Calculated properties

Task: estimate the HSE06-D3(BJ)//r²SCAN+rVV10 with a ωB97M-V cluster correction result for the etch step (*Si)GeH2(OH) → *SiH + GeH(OH)(g) (GeH(OH) leaving) on Si(111), with one H on each top Si atom (1.15 nm² cell) (remark: r2SCAN+rVV10 missed its lab check on desorption).
Answer: reaction energy (products separated) 1.35 eV and desorption energy E_des of the volatile product 0.35 eV

Q: What does RPBE//rev-vdW-DF2 give for MoI3* → MoI2* + I* on Mo(321) (remark: this method puts whole depositions too far uphill; a bond is so stretched that an adsorbate may be little more than its pieces)?
A: The energy of reaction with all species adsorbed separately is -0.25 eV.

Task: estimate the r²SCAN+rVV10//rev-vdW-DF2 result for the reaction HF* → F* + H* on Ru(0001) precovered with 9.8 F per nm² (1.02 nm² cell) (remark: not checked against measurements; an adsorbed state may be short-lived).
Answer: energy of reaction with all species adsorbed separately 0.45 eV

Q: What does RPBE//rev-vdW-DF2 give for the reaction SiHOH* → OH* + SiH* on Mo/Si-terminated tetragonal MoSi2(110) (remark: not checked against measurements)?
A: The energy of reaction with all species adsorbed separately is 0.31 eV.

Q: What does rev-vdW-DF2//r²SCAN+rVV10 give for the reaction O-H* + Hf(NMe2)4 → O-Hf(NMe2)3* + HNMe2 (Hf(NMe2)4 = tetrakis(dimethylamido)hafnium) at a full inhibitor layer of (dimethylamino)trimethylsilane (bound by SiMe3(NMe2) + H* → SiC3H9* + C2H7N; 2.0 per nm²) on β-Si3N4(0001) surface with OH and NH densities of 6.0 and 6.0 nm⁻², respectively (1.50 nm² cell) (remark: not checked against measurements; the slab has a lower form)?
A: The ΔE, separated reactants → adsorbed products is 0.49 eV and the ΔE, separated reactants → separated products is 0.24 eV.

Task: estimate the rev-vdW-DF2//r²SCAN+rVV10 result for the reaction [C2H3N3]* + Mo(CO)6 → [C2H3N3]Mo(CO)5* + CO at a full inhibitor layer of 1,2,4-triazole (bound by triazole → C2H3N3*; 2.7 per nm²) on clean W(110) surface (1.48 nm² cell) (remark: not checked against measurements).
Answer: ΔE, separated reactants → adsorbed products -1.56 eV and ΔE, separated reactants → separated products 0.10 eV

Task: estimate the optB88-vdW//rev-vdW-DF2 result for the reaction TiCl4* + SiCl3* → TiCl3* + SiCl4* on Si-terminated C54-TiSi2(111) (remark: this method puts whole depositions too far uphill).
Answer: energy of reaction with all species adsorbed separately 0.55 eV

Q: What does rev-vdW-DF2//r²SCAN+rVV10 give for the etch step (*O)2SiF(OH) + HF(g) + NH3(g) → (*O)2SiF2 + H2O(g) + NH3(g) (HF replacing OH, with NH3 as the proton's relay) on α-quartz SiO2(0001) with 9.7 geminal silanols per nm² (1.44 nm² cell) (remark: not checked against measurements)?
A: The E(separated products) − E(separated reactants) is 0.12 eV, the energy change on forming the adsorbed products from the separated reactants is -0.65 eV and the energy change on desorption of both gaseous product molecules is 0.77 eV.

Task: estimate the rev-vdW-DF2//r²SCAN+rVV10 result for the etch step HCl(g) → Cl (on 3 Rh) + H (on 3 Rh) (HCl breaking its H-Cl bond) on clean Rh(111) surface (0.99 nm² cell) (remark: not checked against measurements; its electronic state is in doubt; r2SCAN+rVV10's magnetism here may be an artefact).
Answer: product energy with respect to the separated reactants -1.71 eV

Task: estimate the rev-vdW-DF2//r²SCAN+rVV10 result for the reaction Hf(NO3)4 → HfN4O12* (with its ring open) at a full inhibitor layer of butanethiol (bound by BuSH → C4H9S* + ½ H2; 6.1 per nm²) on clean Cu(111) surface (1.48 nm² cell) (remark: not checked against measurements; a product has no bond to the surface, and might desorb; a surface atom is drawn up, over an unknown barrier).
Answer: ΔE, separated reactants → adsorbed products 0.54 eV

Task: estimate the rev-vdW-DF2 result for the reaction cyclo[C(CHCH2)CCCHCH]* → cyclo[C(CHCH)CCCHCH]* + H* on Si-terminated NiSi2(111) (remark: not checked against measurements).
Answer: energy of reaction with all species adsorbed separately 0.24 eV

Q: What does optB88-vdW//rev-vdW-DF2 give for *AlH(CH3)2F + *IrF5 → *Al(CH3)2F + *IrHF5 on the mixed Al/Ir-terminated IrAl(110) surface (remark: this method puts whole depositions too far uphill; a bond is so stretched that an adsorbate may be little more than its pieces)?
A: The energy of reaction with all species adsorbed separately is 0.85 eV.

Q: What does PBE0-D3(BJ) on r²SCAN+rVV10 geometries give for the reaction Si-Si + H2 → Si-H + H-Si of one molecule with one Si-Si bond in hydrogenated a-Si containing 10 atomic percent hydrogen (represented by H12Si108) (mean over 3 typical bonds) (remark: the same calculation in r2SCAN+rVV10 missed its lab check on reaction energies; a learned potential made the glass; some cells of the glass have a lower form)?
A: The ΔEr with respect to the isolated gas molecule and the empty glass host (exothermic if < 0) is 0.76 eV.

Task: estimate the rev-vdW-DF2 result for CCHCHCHC(C)O* → CCHCHCC(C)O* + H* on Ir(211) (remark: not checked against measurements).
Answer: energy of reaction with all species adsorbed separately -0.13 eV

Q: What does ωB97M-V//r²SCAN+rVV10 give for the reaction Zn (adatom) + Al (top layer) → Zn (top layer) + Al (adatom) (an adatom's exchange into the top layer) on clean (10-10)-oriented AlN surface (1.23 nm² cell) (remark: not checked against measurements)?
A: The ΔE_rxn is 1.58 eV.

Q: What does rev-vdW-DF2//r²SCAN+rVV10 give for the etch step *AlCl + *Cl → AlCl2(g) (the Al is an adatom, and takes Cl from the terrace) on RuAl(110) surface carrying 6.0 Cl atoms per nm² on its terrace (1.00 nm² cell) (remark: not checked against measurements; its electronic state is in doubt; r2SCAN+rVV10's magnetism here may be an artefact)?
A: The energy of reaction to the adsorbed products, desorption energy not included is 0.10 eV.